Simulation summary

1. CNdNi3 (#221): PBEsol formation energy -0.1 eV per atom
2. LuYO$_{3}$ (#156): SCAN computed smallest direct gap 5.010 eV
3. ordered Hf$_{0.25}$Zr$_{0.75}$Se$_{2}$ (#166), at 7.5 GPa: PBE computed band gap 0.0 eV
4. VSSe (#187): LDA magnetic moment 0.1 μB per atom
5. CrIr$_{3}$ (#221): PBEsol magnetic moment 0.3 μB per atom
6. CoAuSb$_{4}$ (#12): rev-vdW-DF2 formation energy 0.1 eV per atom
7. Ga2B3N4P (Imm2), on the lattice of Al2B3N4P: r2SCAN computed band gap 1.3 eV
8. GeOSe (#129), on the lattice of ZrOSe: r2SCAN density of states within about 0.2 eV of the Fermi level 0.415 states/eV per atom, elastic constant C11 106.2 GPa, elastic constant C12 98.59 GPa, elastic constant C13 134.8 GPa, elastic constant C33 89.78 GPa, elastic constant C44 -41.49 GPa